DFT results

According to r2SCAN meta-GGA, a substitutional aluminum impurity at the hafnium site complexed with a substitutional barium impurity at the hafnium site (Al_Hf–Ba_Hf) in baddeleyite-type HfO2 (lowest-energy structure taken separately for each charge) (remark: not checked against measurements) has a lowest diagonal component of the elastic dipole tensor in its principal axes, for charge state -3 and a Fermi level at the valence band edge (positive if it swells the crystal) of 8.7 eV, an elastic dipole P_mid (intermediate eigenvalue, positive for outward expansion of the crystal), charge -3, EF = VBM of 16.7 eV and an elastic dipole tensor, max. principal value (q = -3, EF at VBM, > 0 for expansion) of 38.6 eV.